DFT results

At the HSE06 level, a F–N defect pair (FO–NO) in m-HfO$_2$ (charge +1, spin 1/2, on the O site with 3 Hf at a mean 2.08 Å and the O site with 3 Hf at a mean 2.08 Å, about C1 symmetry, nucleus: Hf with 6 O at 2.04 to 2.23 Å and 1 N at 2.12 Å, 2.12 Å from the atom with the most spin) (remark: this charge is never the stable one; the isotropic part lacks core polarization) shows a ¹⁷⁷Hf principal hyperfine coupling constant (smallest in magnitude) of -22.8 MHz, a ¹⁷⁷Hf A-tensor eigenvalue of intermediate magnitude of -24.3 MHz and a ¹⁷⁷Hf A-tensor eigenvalue of largest magnitude of -26.0 MHz.
At the HSE06 level, a missing Hf atom (VHf) in hafnon (HfSiO$_4$) (charge +2, spin 1, about C2 symmetry, nucleus: Hf with 8 O at 2.11 to 2.29 Å, 4.23 Å from the atom with the most spin, mean of 2 alike) (remark: the state is in doubt; the isotropic part lacks core polarization) shows a ¹⁷⁷Hf principal hyperfine coupling constant (smallest in magnitude) of -0.48 MHz, a ¹⁷⁷Hf A-tensor eigenvalue of intermediate magnitude of -0.64 MHz and a ¹⁷⁷Hf A-tensor eigenvalue of largest magnitude of -0.70 MHz.
At the HSE06 level, C on O's site in HfZrO4 (Pc) (polar orthorhombic phase, Hf and Zr in alternate (001) planes, charge +3, spin 1/2, on the O site with 2 Hf and 2 Zr at a mean 2.19 Å, about C1 symmetry, nucleus: Hf with 6 O at 2.03 to 2.29 Å and 1 C at 2.26 Å, 2.26 Å from the atom with the most spin) (remark: the isotropic part lacks core polarization) shows a ¹⁷⁷Hf principal hyperfine coupling constant (smallest in magnitude) of 29.5 MHz, a ¹⁷⁷Hf A-tensor eigenvalue of intermediate magnitude of 32.1 MHz and a ¹⁷⁷Hf A-tensor eigenvalue of largest magnitude of 63.0 MHz.